First-principles data

compound; symmetry; system; method; theoretical energy gap [eV]
Ge1 Mo1 Ni1; I4mm; in the MoGeSi lattice; DFT-PBEsol; 0.00
O9 Pb3 Sn1 Ti2; P4/mmm; at 6 gigapascals; HSEsol; 2.87